| crystal | symmetry | case | method | remark | result | experimental value |
|---|---|---|---|---|---|---|
| VCo2Zn | Fm-3m | - | r2SCAN+SOC | - | net spin moment 0.27 Bohr magnetons per atom | - |
| tetragonal NbPtSi2 | P4/nmm | - | PBEsol | - | elastic stiffness coefficient c33 274.8 GPa; elastic stiffness coefficient c44 103.9 GPa; Voigt-Reuss-Hill Poisson ratio ν_VRH 0.261; longitudinal sound velocity vl (polycrystalline) 5.864 km/s; transverse wave speed cT in a polycrystalline solid 3.333 km/s; θD from the mean sound velocity 447.0 K | - |
| orthorhombic ordered In0.6Al0.4P0.6As0.4 | Imm2 | - | N12 | - | ΔHf -0.26 eV atom⁻¹ | - |
| rhombohedral Au2CuSn | R3m | under biaxial strain of -1% in the (10-10) plane | r²SCAN | - | cell parameter along the c axis 13.97 Å; density 12.68 g/cm³; average nearest-neighbour interatomic distance 2.630 Å; shortest center-to-vertex distance in the Cu coordination polyhedron 2.612 Å; d_max from Cu to its first coordination shell 2.684 Å; lattice strain Δd/d0 of the (10-10) planes 1.754 % | - |
| Ag2CdGeSeS3 | Cm | - | PBEsol | - | highest Γ-point phonon frequency of the simulation cell 359.3 cm⁻¹; energy relative to the composition-weighted average of Ag2CdGeS4 and Ag2CdGeSe4 in their I-42m forms 1.519 meV/atom | - |
| BeMg2Zn2Te5 | R3m | +2.4% uniaxial strain along [1-100] | HSE06 | - | computed energy gap 2.52 eV | - |
| rhombohedral Rb3Al2GaBi3H3 | R3 | uniaxially strained by +3% along [1-100] | SevenNet-0+D3(BJ) (machine-learned potential) | - | V/N 28.8 Å3/atom | - |
| tetragonal TaF4 (tantalum(IV) fluoride) | I4/mmm | under biaxial strain of -2% in the (001) plane | r2SCAN+D3(BJ) | - | minimum optical phonon frequency ω_min at the Γ point (imaginary modes negative) 107.8 cm⁻¹ | - |
| hexagonal AgV4GaC2 | P-6m2 | - | N12 | - | computed energy gap 0.00 eV | - |
| hexagonal TaZrVN3 | P-6 | in the TaNbVN3 lattice | optB88-vdW | - | average DOS within approximately ±0.2 eV of the Fermi level 0.405 states/eV per atom | - |
| orthorhombic NbCr3 | Immm | in the VCr3 lattice | TM | - | average DOS within approximately ±0.2 eV of the Fermi level 0.571 states/eV per atom; average Fermi velocity 5.595 10⁵ m/s | - |
| trigonal Ru3TiAl2 | P-3m1 | - | PET-OMAD-S (machine-learned potential) | - | compression modulus 202 GPa | - |
| cubic BaY2O4 (barium yttrium oxide) | Fd-3m | under biaxial strain of +0.75% in the (110) plane | PET-OMAD-S (machine-learned potential) | - | lattice thermal conductivity (κxx + κyy + κzz)/3 at 300 K 6.052 W/(m·K); average lattice thermal conductivity of the isotopically pure crystal at 300 K 6.063 W/(m·K) | unstrained BaY2O4 (orthorhombic, Pnma): thermal conductivity 3.1 W/(m K) (298 K) |
| Ca2ZnNAs | P21/m | - | PET-OMat-S (machine-learned potential) | - | minimum optical phonon frequency ω_min at the Γ point (imaginary modes negative) 69.32 cm⁻¹; lattice thermal conductivity (κxx + κyy + κzz)/3 at 300 K 3.041 W/(m·K); average lattice thermal conductivity of the isotopically pure crystal at 300 K 3.067 W/(m·K) | - |
| monoclinic CoRu3 | C2/m | - | HSE12s | - | minimum optical phonon frequency ω_min at the Γ point (imaginary modes negative) 110.4 cm⁻¹ | - |
| cubic YSc3Pt4Sb4 | P-43m | - | LDA | - | compression modulus 129 GPa | - |
| orthorhombic CoIrGe2 | Pmn2_1 | - | r2SCAN+SOC | - | average DOS within approximately ±0.2 eV of the Fermi level 0.706 states/eV per atom | - |
| HfV3P2 | I4mm | -1.5% biaxial strain in the (110) plane | PBEsol | - | average DOS within approximately ±0.2 eV of the Fermi level 0.771 states/eV per atom; strain energy per atom 9.581 meV/atom; mean in-plane stress σ∥ (positive = tensile) -7.711 GPa | - |
| tetragonal ZrNiSi2 | P4mm | - | PBEsol+DMFT | - | largest long-lived d-shell local moment in the paramagnetic state 0.000 μB; largest instantaneous d-shell magnetic moment 0.966 μB; m*/m_band 1.046 | - |
| tetragonal YZrSn | P4/nmm | in the YZrBi lattice | r²SCAN | - | minimum optical phonon frequency ω_min at the Γ point (imaginary modes negative) 80.49 cm⁻¹ | - |
| tetragonal ordered ScTiSi0.25Ge0.75 | I4mm | - | PBEsol | - | average DOS within approximately ±0.4 eV of the Fermi level 0.897 states/eV per atom; highest Γ-point phonon frequency of the simulation cell 327.3 cm⁻¹; energy relative to the composition-weighted average of ScTiSi and ScTiGe in their P4/nmm forms -0.111 meV/atom | - |
| tetragonal CaPtIn5 | P4/mmm | - | PBEsol | without LO-TO splitting | highest Γ-point phonon frequency 197 cm⁻¹ | - |
| rhombohedral ordered BiGaS0.5Te2.5 | R3m | - | r2SCAN+rVV10 | - | minimum optical phonon frequency ω_min at the Γ point (imaginary modes negative) -39.49 cm⁻¹ | - |
| rhombohedral Sc6InYN8 | R3m | - | SCAN | doubtful: it includes the strain energy of another functional's geometry | ΔHf -1.88 eV atom⁻¹ | - |
| tetragonal ordered ZnS0.2Se0.8 | I-4 | - | Stillinger-Weber (force field) | - | elastic stiffness coefficient c44 34.85 GPa; Voigt-Reuss-Hill Poisson ratio ν_VRH 0.316; longitudinal sound velocity vl (polycrystalline) 4.730 km/s; transverse wave speed cT in a polycrystalline solid 2.453 km/s; θD from the mean sound velocity 290.8 K | - |
| trigonal ordered Ga0.5Al1.5BP3 | P3m1 | - | PBEsol | - | compression modulus 100 GPa | - |
| tetragonal AgTi4 | I4/mmm | strained +4.5% in shear between [100] and [001] | PET-OMat-S (machine-learned potential) | - | minimum optical phonon frequency ω_min at the Γ point (imaginary modes negative) 89.39 cm⁻¹ | - |
| rhombohedral ordered CaS0.5Se0.5 | R-3m | under biaxial strain of -1.5% in the (0001) plane | r²SCAN | - | strain energy per atom 4.080 meV/atom; mean in-plane stress σ∥ (positive = tensile) -1.730 GPa | - |
| trigonal NbVN | P31m | - | TM | - | ΔHf -0.98 eV atom⁻¹ | - |
| pyrite iron disulphide | - | pressurized to 5 GPa | HSE06 | - | computed energy gap 2.21 eV | - |
| MoAlB MAB phase | - | - | r²SCAN | - | room-temperature resistivity 21.2 μΩ·cm | resistivity 34.4 μΩ cm (ceramic, hot-pressed, up to 96.7% dense) |
| tetragonal Ta4AlGe | I422 | - | PBEsol | - | average DOS within approximately ±0.4 eV of the Fermi level 0.620 states/eV per atom | - |